Computed values

RPBE//rev-vdW-DF2 gives the reaction SiH2Br2* → SiH2Br* + Br* on Si-terminated ZrSi2(021) (axes c < a < b) (remark: the saddle is mainly another motion than the bond's breaking; the reactant is unbound in this method, so this means little) an activation barrier from the adsorbed reactant of 0.35 eV.

RPBE//rev-vdW-DF2 gives SiCl2(a) → SiCl(a) + Cl(a) on CoSi2(110)-Co/Si an activation barrier from the adsorbed reactant of 0.35 eV and an energy of the transition state relative to the gas-phase reactant of -1.17 eV.